Simulation summary

formula; symmetry; case; functional; result
Sr₂MgBiSb; Cmc2₁; calculated at 300 K; r2SCAN+rVV10; "cubic-to-harmonic force ratio in percent at classical thermal displacements 19; percentage contribution of four-phonon processes to the scattering of heat-carrying phonons 6; percentage contribution of tunneling to thermal conductivity 4"
Mg2B2O5; P-1; electrons; r2SCAN + SOC; "Seebeck coefficient (1e+18 cm⁻³ doping, 300 K) -401 μV/K; Seebeck coefficient (1e+19 cm⁻³ doping, 300 K) -211 μV/K; Seebeck coefficient (1e+20 cm⁻³ doping, 300 K) -67 μV/K"